DFT results

Within r²SCAN, cation–anion codoped Pca2₁ ZrO2 (Ta on 6.25% of cation sites, N on 3.12% of anion sites) (zero stress, single Zr30Ta2O62N2 SQS cell, homogeneous polarization switching with polar and spacer layers interchanged) (remark: the same calculation in r2SCAN+rVV10 missed its lab check; another path to the same state is lower; real films switch at far lower fields) is found to have an E_c,int from the path's maximum slope, forward direction of 10.6 MV/cm and a theoretical intrinsic coercivity from the steepest slope of the polarization-reversal path, backward of 9.4 MV/cm.
An O atom (bonded to 1 In, 1 Ga and 1 Zn; 2.87 Å from the defect) at an O vacancy holding one H (charge +1; as H on metal; the missing O was bonded to 3 In; nearest metals In at 2.0 Å, In at 2.1 Å, In at 2.3 Å, Zn at 2.8 Å and Ga at 3.3 Å) in a-InGaZnO (In:Ga:Zn = 3:1:1) was studied in r²SCAN (remark: not checked against measurements; a learned potential made the glass; includes a lasting rearrangement of the glass; without the cell's charged background, about 0.2 eV higher per unit of positive charge; with the core hole its sign may differ), where its initial-state contribution to the O 1s binding energy shift from the average over O atoms in the defect-free film equals 0.01 eV and its initial-state ΔBE(O 1s) vs. the same atom without the defect equals 0.09 eV.
The Mg_{Si}-Na_{i} complex in α-quartz silica (P3_221, #154) (charge -1, atom: O with 1 Si at 1.56 Å, 1 Mg at 1.93 Å and 1 Na at 2.14 Å, 1.9 Å from the defect) was studied in r²SCAN, where its ground-state partial charge on oxygen from Bader analysis equals -1.61 e and its Δq_Bader(O) relative to the pristine bulk equals 0.02 e.
Al(N(CH3)2)2Cl on Al-terminated D0_23 ZrAl3(110) was studied in r2SCAN+rVV10//rev-vdW-DF2 (remark: the same calculation in rev-vdW-DF2 missed its lab check), where its surface binding energy of the adsorbate, E_b (negative if bound) equals -3.19 eV and its energy of formation from Al(s), CH4(g), NH3(g), HCl(g) and H2(g) equals -0.55 eV.
Within r²SCAN, an In atom (bonded to 5 O; to 6 O without the defect; 1.93 Å from the defect) at an O vacancy with one H 2.6 Å away (charge -1; as H on metal; the missing O was bonded to 2 In and 1 Ga; the metals nearest to the vacant site are Ga at 1.6 Å, In at 1.9 Å, In at 2.0 Å, Ga at 3.6 Å and In at 3.7 Å) in In-Ga-O in the amorphous phase (In:Ga at. ratio 1:1) (remark: such values missed their lab check, which had only other elements; a learned potential made the glass; metals trap two of the electrons, and in HSE06 such forms are almost never as stable as charge +1) is found to have an indium-115 quadrupolar coupling C_Q of -106 MHz and a η_Q of 0.49.
Within r2SCAN+rVV10, the band of the skeletal bend at N bonded to two C and two Zr (mixed with the rock of CH3 bonded to N; the higher in wavenumber of 2 such; one mode per cell) at the reacting site after the step SiMe3(NMe2) → SiMe3* + NMe2* on adsorbate-free monoclinic ZrO2(-111) (1.3 nm² surface cell) (remark: not checked against measurements; the product may have lower forms) is found to have an IR intensity per cell with the field normal to the surface of 2.9 km/mol.
Within rev-vdW-DF2//r2SCAN+rVV10, the ligand transfer F* + Al(C2H5)3 → C2H5* + AlF(C2H5)2, which hands C2H5 to a top Zn atom (originally bonded to 4 F and 1 O) on F-terminated wurtzite ZnO(10-10) with 11.9 F/nm² (1.34 nm² supercell) (remark: r2SCAN+rVV10 missed its lab check on barriers; a higher saddle may lie on the way; a lower path may exist; a more strongly bound state lies off this path; its electronic state is in doubt; the surface is metastable, as it has a lower form) is found to have an overall barrier including desorption (largest rise from any state to a later one) of 1.46 eV.
Within HSE06 ΔSCF on r2SCAN geometries, an In atom (with a share of the trapped electrons; neighbours O at 2.09, 2.13, 2.20 and 2.20 Å; nearest metal In at 2.88 Å; 2.76 Å from the defect) at interstitial H (charge -1; as a hydroxyl; nearest metals In at 2.7 Å, In at 2.8 Å, In at 2.8 Å, In at 3.0 Å and In at 3.0 Å) in a-InGaZnO (In:Ga:Zn = 10:1:1) (remark: not checked against measurements; a learned potential made the glass; metals trap two of the electrons, and in HSE06 such forms are almost never as stable as charge +1; includes a lasting rearrangement of the glass; without the cell's charged background, about 0.2 eV higher per unit of positive charge) is found to have a XPS chemical shift ΔE_b of the In 3d level relative to its mean in the defect-free film of -0.06 eV.
Within PBEsol, the band of the rock of SiH3 bonded to Si (2 modes per cell) at the reacting site after the step Si2H6(g) → Si2H5* + H* (at the two atoms of one dimer (bare Si and bare Si)) on clean (001) surface of Si0.5Ge0.5, 2×1-reconstructed (2.5 nm² surface cell) (remark: not checked against measurements; the product may have lower forms; rough, from few k-points) is found to have an in-plane infrared intensity I_x + I_y per cell of 130 km/mol.
Within r2SCAN+rVV10//rev-vdW-DF2, the reaction CH3NCH* → CH2NCH* + H* on Pt(111) (remark: not checked against measurements) is found to have a ΔE_r (each adsorbed species calculated separately) of 0.15 eV.
The point defect Ni_{i} in gallium arsenide (charge 0, atom: Ga with 1 Ni at 2.42 Å and 4 As at 2.44 to 2.52 Å, 2.4 Å from the defect) was studied in PBEsol ΔSCF on r2SCAN geometries (remark: such values missed their lab check, which had only other elements; one k-point can split like atoms by about 0.3 eV), where its ΔBE(Ga 2p) vs. defect-free bulk equals -0.12 eV.
Within PBEsol on HSE06 geometries, the point defect Cr_{Mg} in magnesium oxide (Q = +2, S = 1, pseudo-C2h symmetry) is found to have a total net spin on chromium atoms of 1.90 electrons, a total net spin on magnesium atoms of 0.02 electrons and a total net spin on oxygen atoms of 0.08 electrons.